Computed values

Q: What does rev-vdW-DF2 give for the reaction CH3CH2CH2* → CH3CH2CH* + H* on Ru(10-15)?
A: The stretched C-H bond length in the TS geometry (bond breaking) is 1.62 Å, the ν_imag of the transition state (magnitude, slab frozen) is 822 1/cm, the q_ads(TS), net Bader charge is -0.31 e and the ZPE correction to Ea,fwd is -0.09 eV.